DFT results

* FeN (F-43m): r²SCAN density 5.30 g/cm³, energy above competing phases -106 meV/atom, cohesive energy 4.88 eV/atom
* B6TeO12 (Pnnm), (011) surface: r²SCAN (remark: may be polar) surface energy 0.8 J/m²
* AgCs4PO4 (P21/c), carriers: holes: HSE06 hole mass in HSE06, in the lightest direction 1.46 mₑ, assured density-of-states mass of the holes in HSE06 3.92 mₑ, complexity factor of the holes in HSE06 1.3, assured complexity factor of the holes in HSE06 1.3, least vertical distance from the holes' band to the next, near its edge, in HSE06 0.16 eV
* Al3AsS3 (Cm): r²SCAN volume 22 Å³ per atom
* Ni8FeMn (P4/m): r²SCAN shear modulus 91 GPa, Young's modulus 237 GPa
* CdCu2O4 (I41/a): r2SCAN+U share of the heat-carrying phonons' scattering that is by four-phonon collisions at 300 K by the Boltzmann equation in r2SCAN+U 5.6 %
* Sn4AlInNa2 (Cc): r2SCAN+rVV10 bulk modulus 41 GPa
* AlCuGeSiAs4 (Pc): HSE06 with independent particles electronic permittivity by independent particles on HSE06's bands 10.63, absorption coefficient at 193 nm on HSE06's bands 167.89 per μm